DFT results

r2SCAN on HSE06 geometries gives the Mg–Ga complex (Mg_Al–Ga_Al) in corundum (Al₂O₃) (charge 0, spin 1/2, about C1 symmetry, nucleus: Al with 6 O at 1.83 to 2.00 Å, 1.95 Å from the atom with the most spin) an e²qQ/h of ²⁷Al of 3.58 MHz and a net spin within the atom's Voronoi cell of -0.005 electrons.